## Al5As4Sb in I-4, -0.8% uniaxial strain along [001]
DFT-r2SCAN results
E$_{strained}$ − E$_{unstrained}$: 0.366 meV per atom
uniaxial tensile stress (negative in compression): -0.601 GPa

## TiTa$_{2}$NbC$_{4}$ in No. 25
MACE-MPA-0 (machine-learned potential) results
lowest optical phonon frequency at Γ (imaginary shown as negative): 112.0 cm⁻¹